Simulation summary

Nb2Cu2GeSi (P4mm) / r²SCAN / Fermi-level density of states: 0.17 per eV per atom